crystal & symmetry & system & theory & remark & principal ¹⁷O hyperfine value (smallest in size) [MHz] & principal ¹⁷O hyperfine value (middle in size) [MHz] & principal ¹⁷O hyperfine value (largest in size) [MHz] & core-polarization part of the isotropic ¹⁷O hyperfine coupling [MHz] \\
\hline
alpha-quartz SiO2 & P3221 & interstitial Au, charge +2, spin 1/2, about C2 symmetry, nucleus: O with 2 Si at 1.64 to 1.66 Å, 2.47 Å from the atom with the most spin, mean of 2 alike & HSE06 & - & -16.8 & -16.9 & -56.6 & 10.6 \\
monoclinic HfO$_2$ & P2$_1$/c & As substitutional on Hf, charge 0, spin 1/2, about C1 symmetry, nucleus: O with 3 Hf at 2.12 to 2.19 Å, 2.46 Å from the atom with the most spin & HSE06 & this charge is never the stable one & -40.1 & -40.3 & -103 & 17.2 \\